DFT results

C<sub>13</sub>H<sub>12</sub>O<sub>3</sub> [P2<sub>1</sub>, No. 4]; DFT-HSE06; calculated bandgap energy: 3.76 eV
Al<sub>2</sub>Ru<sub>3</sub>Si [Cmmm, No. 65]; DFT-r2SCAN; calculated bandgap energy: 0.00 eV
CsTl [Fddd, No. 70]; DFT-r2SCAN; calculated bandgap energy: 0.46 eV
CCl<sub>4</sub>CuGaO [P-1, No. 2]; DFT-HSE06; calculated bandgap energy: 5.11 eV
thortveitite-type As<sub>2</sub>Co<sub>2</sub>O<sub>7</sub>; DFT-HSE06; calculated bandgap energy: 3.82 eV
CaAg2Au [Cmcm]; DFT-r2SCAN; calculated bandgap energy: 0.00 eV
Ca2CuFeO3Se [P4/nmm]; DFT-HSE06; calculated bandgap energy: 2.19 eV
LaMg<sub>4</sub>Sn<sub>2</sub> [P4<sub>2</sub>/mnm, No. 136]; DFT-r2SCAN; calculated bandgap energy: 0.00 eV